{"formula": "orthorhombic Ga3InP2Sb2", "sg": "Cmm2, no. 35", "xc": "r2SCAN", "computed smallest direct gap [eV]": 0.189}
{"formula": "CaAuHg3", "sg": "I4mm", "xc": "r2SCAN", "remark": "without LO-TO splitting", "top optical phonon [cm⁻¹]": 136}
{"formula": "monoclinic Sn4PtPd2", "sg": "C2/m, no. 12", "xc": "MACE-MPA-0 (machine-learned potential)", "bulk modulus [GPa]": 76}
{"formula": "orthorhombic SnCu2BeSe4", "sg": "Aem2, no. 39", "xc": "PBEsol", "remark": "doubtful: it relaxed to a cell whose proportions differ from the given one's by over 8%", "volume [Å³ per atom]": 21.3}
{"formula": "orthorhombic ZnCd3S3Te", "sg": "Amm2, no. 38", "xc": "PBEsol", "computed band gap [eV]": 0.00}
{"formula": "Cs6GaBAs4", "sg": "C2", "xc": "PET-MAD-S 1.6+D3(BJ) (machine-learned potential)", "volume [Å³ per atom]": 41.5}
{"formula": "orthorhombic SnSrSe2", "sg": "Pmc21, no. 26", "xc": "r2SCAN", "mean electron mass [electron masses]": 0.17}
{"formula": "Hf3InP", "sg": "Cmcm", "case": "+2.4% uniaxial strain along [010]", "xc": "r2SCAN", "longest distance from Hf to its first shell of neighbours [Å]": 2.512}